Crystal, Space group, Case, Method, Remark, e²Qq/h for ⁶³Cu [MHz], η_EFG
monoclinic HfO2, No. 14, "Cu(i)–Lu(Hf) complex, charge +1, spin 1/2, about C1 symmetry, nucleus: Cu with 4 O at 1.90 to 1.92 Å and 2 Hf at 2.55 Å, part of the defect and with the most spin", HSE, not checked against measurements, 16.3, 0.24